MeSO3H adsorbed on Si(100)-(2×1), with one H on each dimer atom, non-dissociative adsorption, θ = 0.85 nm⁻² | r²SCAN+rVV10 | Q_Bader(adsorbate), net -0.05 e | change in vacuum level on adsorption -0.29 eV